Compound & Space group & System & Theory & Remark & Result \\
\hline
amorphous SiO$_2$ surface with F at an areal density of 4.1 atoms/nm² & - & C atom (bonded to 3 H and C; one of 6 alike) of intact adsorbed Mo(NtBu)2(NMe2)2, coverage 0.69 per nm² & HSE06 ΔSCF on r2SCAN+rVV10 geometries & its lab check passed, but had no case like this; one small patch, and a learned potential made the glass; the surface is metastable, as it has a lower form & core-level C 1s binding energy (from the vacuum level of the adsorbate-free surface, calibrated to one measured line) 290.70 eV \\
bare zinc-blende ZnS(110) & - & etch step (*Br)(*SH)2ZnBr → the surface without it + ZnBr2(g) (ZnBr2 leaving; once the site has reacted with 2 HBr), 1.22 nm² cell & rev-vdW-DF2//r2SCAN+rVV10 & not checked against measurements; no saddle was found & activation barrier 0.98 eV \\
hexagonal Ti & P6$_3$/mmc & chromium interstitial migration & RPBE on r2SCAN geometries & not checked against measurements; a lower path may be missing; activation energies built on it missed their lab check & migration barrier (along [001]) 0.10 eV \\
Cl_O in amorphous In-Ga-Zn-O (In:Ga:Zn = 1:4:1) & - & mean over sites & HSE06 & a learned potential made the glass; not checked against measurements; a lower hop is often missed; one hop doesn't show how mobile it is & lowest single-hop barrier (charge +1, Cl moves to another place) 1.78 eV \\
gas-phase ion-pair formation e⁻ + Ti(SiMe3)(OMe)3 → Ti(SiMe3)(OMe)2⁺ (rearranged) + OCH3⁻ + e⁻ & - & - & ωB97M-V//ωB97X-D3(BJ) & not checked against measurements & thermochemical threshold energy at 0 K 8.84 eV \\
In vacancy near the interface of Al$_2$O$_3$ on an In-terminated InP(001) surface & - & 9.4 Å into the InP from interface 2, the lower cation-terminated (001) face of InP against Al2O3, at a site bonded to 4 P & HSE06 & one site in one model & net spin moment (charge state -3) 0.00 μB; shortest distance across the vacancy, P-P (charge state -3) 3.67 Å \\
the reaction SiH3F* → SiH2F* + H* on Si-terminated HfSi(210) (axes b < c < a) & - & - & optB88-vdW//rev-vdW-DF2 & the same calculation in rev-vdW-DF2 missed its lab check & activation barrier from the adsorbed reactant 0.29 eV; energy of the transition state relative to the gas-phase reactant -1.05 eV \\
the reaction H2O2* → 2 OH* on Ir(111) precovered with 2.9 CH2CHCH2 per nm² & - & 1.03 nm² cell & harmonic transition-state theory on rev-vdW-DF2 & this method missed its lab check on clean surfaces' barriers & log10 of the forward rate constant in s⁻¹ (200 °C) 12.3; log10 of the forward rate constant in s⁻¹ (300 °C) 12.3; log10 of the forward rate constant in s⁻¹ (400 °C) 12.4; log10 of the backward rate constant in s⁻¹ (300 °C, per site at unit coverages) -9.5 \\
SiH$_3$Cl* → SiH$_3$* + Cl* on Si-terminated CoSi$_2$(111) with 3.4 EtCp nm⁻² preadsorbed & - & 1.49 nm² cell & r2SCAN+rVV10//rev-vdW-DF2 & the same calculation in rev-vdW-DF2 missed its lab check on clean surfaces' barriers; the layer has a lower arrangement that the search missed; no saddle, and the path may rise further & energy of the proposed path's top above the adsorbed reactant 2.22 eV; energy of the proposed path's top relative to the gas-phase reactant 1.87 eV \\
1T-HfS2 & P-3m1 & Cu on Hf's site, with the pure elements as reservoirs & HSE06 & a hybrid suits this metal reservoir poorly; not checked against measurements & formation energy with Fermi level at valence band top (charge +1) 7.20 eV; formation energy with Fermi level at valence band top (charge -1) 7.55 eV \\
gas-phase dissociative ionization e⁻ + Pt(MeCp)HMe2 → PtHMe2⁺ + MeCp + 2 e⁻ & - & - & ωB97M-V//ωB97X-D3(BJ) & not checked against measurements & thermochemical threshold energy at 0 K 10.30 eV \\
cubic Co & Fm$\bar{3}$m & free-standing [110] nanowire (d = 1.27 nm), 30 atoms per repeat, 300 K, current along the wire & PBEsol & not checked against measurements & ballistic conductance (Fermi level shifted by -0.2 eV) 20.2 G₀; ballistic conductance (Fermi level shifted by -0.1 eV) 19.6 G₀; ballistic conductance (Fermi level shifted by +0.1 eV) 20.8 G₀; ballistic conductance (Fermi level shifted by +0.2 eV) 22.4 G₀ \\